First-principles data

HSE06 hybrid DFT run on layer of (001)-oriented m-ZrO2 with an amorphous SiO2 underlayer, O atom (bonded to 4 Zr at 2.16 to 2.34 Å; 2.4 Å into the monoclinic ZrO2 from the interface) in a stack (remark: one small model of the interface) finished: ground-state intrinsic atomic orbital charge q_IAO of O = -0.84 e
r2SCAN ΔSCF on r2SCAN+rVV10 geometries run on pristine (-111) facet of m-HfO2, C atom (bonded to 2 H, C and Al; C-C 1.54 Å, C-Al 2.00 Å) of intact adsorbed AlEt3, coverage 0.76 per nm² (remark: not checked against measurements) finished: ΔEB(C 1s) with C bonded to 2 H, C and Al in gas-phase AlEt3 as zero = -0.77 eV, initial-state part of the C 1s shift (relative to C bonded to 2 H, C and Al in gaseous AlEt3) = 0.40 eV, final-state (screening) part of the C 1s shift (relative to C bonded to 2 H, C and Al in gaseous AlEt3) = -1.17 eV
a collision-limit estimate on PBE0-D3(BJ) run on gas-phase reaction BiCl2(OEt) → BiCl2 + OEt (remark: not checked against measurements) finished: maximum possible log10 k∞ at 200 °C, k∞ in s⁻¹ = -6.7, maximum possible log10 k∞ at 300 °C, k∞ in s⁻¹ = -2.1, maximum possible log10 k∞ at 400 °C, k∞ in s⁻¹ = 1.2
LAK on r2SCAN geometries run on a-In–Ga–Zn–O with cation ratio In:Ga:Zn = 1:1:2, H atom (neighbours Zn at 1.64 Å (which has 3 O), Zn at 1.84 Å (4 O); nearest O at 2.31 and 2.56 Å) at an O vacancy holding one H (charge 0; as H on metal; the missing O was bonded to 1 In, 1 Ga and 2 Zn; nearest metals In at 2.0 Å, In at 2.0 Å, Zn at 2.1 Å, Ga at 2.6 Å and Zn at 3.3 Å) (remark: a learned potential made the glass; it may ionize in a larger cell; this form is never the stable one in HSE06) finished: s contribution to the local spin moment in the PAW sphere = 0.003 electrons
r2SCAN+rVV10//rev-vdW-DF2 run on AlCl3F adsorbate on the Al/Rh-terminated RhAl(110) facet (remark: the same calculation in rev-vdW-DF2 missed its lab check; some starts fell apart, so it may be short-lived) finished: ΔE_form (ref. Al(s), HCl(g), HF(g), H2(g)) = -6.79 eV
DFT (PBEsol) run on perovskite-phase SrTiO3 with Ca occupying 4 of the Sr sites in 8 formula units, one quasi-random cell, (110) film at +2% biaxial strain, space group P1 (remark: not checked against measurements; for one orientation of the dopants) finished: computed electronic band gap = 2.2 eV
r2SCAN ΔSCF on r2SCAN+rVV10 geometries run on bare Ru(0001), surface Ru atom (bonded to 9 Ru, and to Cl of the adsorbate; level with the adsorbate-free surface's top heavy atom; one of 7 alike) beside the adsorbed product of the step MoOCl4 → MoOCl3* + Cl*, coverage 0.99 per nm² (remark: its lab check passed, but had no case like this; the product may have lower forms) finished: BE(Ru 3d5/2) relative to the Fermi edge with single-line experimental calibration = 279.69 eV, XPS chemical shift of Ru 3d5/2 from the substrate component = -0.30 eV, initial-state contribution to the Ru 3d5/2 core-level shift relative to the substrate peak = -0.25 eV, ΔBE_final(Ru 3d5/2) vs. substrate peak = -0.05 eV
PBEsol (partly with r2SCAN force constants) + T-matrix and Boltzmann transport run on corundum (Al2O3), W(Al), charge +3, no free-carrier scattering, averaged over directions (remark: the same calculation in r2SCAN missed its lab check on dopants that give free carriers; the defect's scattering is probably a little low) finished: defect concentration for a 10% reduction in lattice thermal conductivity at 300 K = 1.1e+19 cm^-3, defect concentration for a 50% reduction in lattice thermal conductivity at 300 K = 1.7e+20 cm^-3
r2SCAN-D4//ωB97X-D3(BJ) run on gaseous GaH2(NHMe), name: dihydrido(methylamido)gallium (remark: this method's mean absolute error is over its lab check's limit) finished: vertical ionization potential = 8.74 eV
r2SCAN meta-GGA run on a-In–Ga–Zn–O with cation ratio In:Ga:Zn = 3:1:2, Ga atom (bonded to 4 O; 3.64 Å from the defect) at interstitial H (charge -1; as H on metal; nearest metals Zn at 1.8 Å, In at 1.9 Å, In at 2.8 Å, Zn at 3.1 Å and Ga at 3.3 Å) (remark: such values missed their lab check; a learned potential made the glass; usually not the lowest form at this charge) finished: ⁷¹Ga quadrupolar coupling constant C_Q = 25.6 MHz, asymmetry parameter η of the electric field gradient tensor = 0.49
DFT (PBEsol) run on substitutional Cl on the Ir site at the Σ3 (111)[1-10] symmetric tilt grain boundary of CsCl-type IrAl, one impurity atom per 0.62 nm² (remark: not checked against measurements; the fracture surfaces are metastable) finished: solute-induced change in the work of separation per solute atom in the Rice-Wang model, lowest-energy site on either fracture surface (negative = embrittling) = -4.24 eV
optB88-vdW//rev-vdW-DF2 run on acac ligand loss from AlH2(acac)* to give AlH2* and acac* on CoAl(110) with Al/Co termination, acac: acetylacetonate (remark: the same calculation in rev-vdW-DF2 missed its lab check; a much lower path may exist) finished: forward barrier Ea,fwd, referenced to the adsorbed reactant = 1.94 eV, ETS relative to the gas-phase reactant = -1.43 eV
harmonic transition-state theory on optB88-vdW//rev-vdW-DF2 run on reaction Mo(PhEt)2* → Mo(cyclo[C(CHCH3)CHCHCHCHCH])(PhEt)* + H* on Mo(321), PhEt: ethylbenzene (remark: the same calculation in rev-vdW-DF2 missed its lab check on barriers) finished: log10 of the forward rate constant in s⁻¹ at 200 °C = 8.4, log10 of the forward rate constant in s⁻¹ at 300 °C = 9.1, log10 of the forward rate constant in s⁻¹ at 400 °C = 9.6, log10 of the probability of reaction per surface impingement from the gas at 300 °C = 0.0
PBEsol on rescaled r2SCAN geometries run on TiSi2 [Fddd], free-standing 0.43 nm thick (001) film, with a the shortest axis and c the longest, 2 atomic layers (remark: this method missed its lab check on elements' work functions) finished: Φ = 4.03 eV
LAK on r2SCAN geometries run on amorphous In-Ga-Zn oxide (In:Ga:Zn = 1:3:2), H atom (of a hydroxyl; nearest O at 0.988 and 1.78 Å; its O has Ga at 1.95 Å (which has 3 O), In at 2.15 Å (6 O)) at interstitial H (charge -1; as a hydroxyl; nearest metals Ga at 2.4 Å, In at 2.7 Å, In at 2.8 Å, Ga at 3.1 Å and Zn at 3.4 Å) (remark: such values missed their lab check, which had only other elements; a learned potential made the glass; metals trap two of the electrons, and in HSE06 such forms are almost never as stable as charge +1) finished: ²H QCC (C_Q) = 0.224 MHz, asymmetry parameter η of the electric field gradient tensor = 0.06
scalar-relativistic CCSD(T) run on neutral Ni atom interacting with a neutral Kr atom in vacuum, lowest electronic state found, classical scattering by the repulsive part of the potential, by centre-of-mass energy (remark: not checked against measurements; less sure, as one determinant describes the pair poorly) finished: cross section for momentum transfer at an energy of 100 eV = 3.68 Å², cross section for momentum transfer at an energy of 300 eV = 2.34 Å², cross section for momentum transfer at an energy of 1000 eV = 1.33 Å², cross section for momentum transfer at an energy of 3000 eV = 0.678 Å²
ωB97M-V//PBE0-D3(BJ) run on the gas-phase reaction Al(NHMe)3 → AlH(NHMe)2 + HN=CH2 (remark: not checked against measurements) finished: heat of reaction at 298 K (ΔH, negative if exothermic) = 177.4 kJ mol⁻¹, G(products) − G(reactants) at 298 K and 1 bar = 130 kJ mol⁻¹, G(products) − G(reactants) at 500 K and 1 bar = 96 kJ mol⁻¹, G(products) − G(reactants) at 700 K and 1 bar = 63 kJ mol⁻¹
r2SCAN on HSE06 geometries run on hexagonal La2O3, V(La), charge 0, spin 1/2, about C1 symmetry, nucleus: La with 7 O at 2.27 to 2.86 Å, 3.35 Å from the atom with the most spin (remark: a lower, rearranged state exists; the state is in doubt; the isotropic part lacks core polarization) finished: ¹³⁹La Fermi contact hyperfine coupling = 15.3 MHz, b(¹³⁹La) (A∥ = a_iso + 2b) = 12.8 MHz
ωB97M-V//ωB97X-D3(BJ) run on gaseous MoCl3(NMe2), name: trichloro(dimethylamido)molybdenum finished: ΔE_relax (cation, neutral geometry → cation geometry) = -0.35 eV, ΔE_relax (anion, neutral geometry → anion geometry) = -0.80 eV
PBEsol ΔSCF on r2SCAN+rVV10 geometries run on hydroxylated monoclinic ZrO2(-111), with 4.5 bridging OH per nm², surface Zr atom (bonded to 6 O, and to S of the adsorbate; 1.2 Å below the adsorbate-free surface's top heavy atom) beside reacted PhSH (split into C6H5S (on Zr) and H (on O)), coverage 0.75 per nm² (remark: its lab check passed, but had no case like this; other products may be lower; less sure for a transition metal in a compound) finished: XPS chemical shift of Zr 3d5/2 from the substrate component = -0.01 eV
DD-RSH-CAM run on YAG (Y3Al5O12) [Ia-3d], interstitial P (remark: a lower state may be missing; the guest may have taken a host atom's site; the host's gap may be too wide; this method missed its lab check) finished: charge-state transition level (−1/−3) referenced to the VBM = 6.83 eV, charge-state transition level (−1/−3) under the CBM = 1.26 eV
DFT (PBEsol) run on 4H-SiC, S(i), in the lowest form on its migration path (remark: a rival form or path lies close; not checked against measurements) finished: Ω_rel at q = 0 = 17.5 Å3
optB88-vdW//rev-vdW-DF2 run on H transfer to the surface, SiH3OC(CH3)(CHC(CH3)(O))* → SiH2OC(CH3)(CHC(CH3)(O))* + H*, on Si-terminated CoSi2(111) (remark: not checked against measurements; a lower, chelated state may have been missed) finished: ΔEr (each adsorbed species calculated separately) = -0.83 eV
LAK on r2SCAN geometries run on a-In–Ga–Zn–O with cation ratio In:Ga:Zn = 1:3:6, O atom (bonded to 4 Zn; 3.36 Å from the defect) at an O vacancy holding two H (charge +2; as one H on metal and a hydroxyl; the missing O was bonded to 1 Ga and 3 Zn; nearest metals Ga at 1.7 Å, Zn at 2.0 Å, Zn at 2.1 Å, Zn at 2.4 Å and Ga at 3.3 Å) (remark: such values missed their lab check; a learned potential made the glass; includes a lasting rearrangement of the glass; the sign means little, as η is near 1) finished: ¹⁷O quadrupole coupling constant (C_Q) = 1.70 MHz